Calculated properties

## zircon-type hafnium silicate, Ti_Hf–V_O center, charge -2, spin 1, about Cs symmetry, nucleus: Si with 4 O at 1.58 to 1.65 Å, 3.16 Å from the atom with the most spin
PBEsol on HSE06 geometries results
net spin on the atom (in its Voronoi cell): 0.005 electrons

## clean (111) surface of aluminum, surface Al atom (bonded to 8 Al, and to N of the adsorbate; 0.1 Å above the adsorbate-free surface's top heavy atom; one of 2 alike) beside intact adsorbed NO, surface coverage 0.91 nm⁻²
r²SCAN+rVV10 results
remark: at best metastable, as a reacted form is lower
shortest bond length Al-Al: 2.73 Å
longest bond length Al-Al: 3.00 Å
bond length Al-N (to the adsorbate): 1.86 Å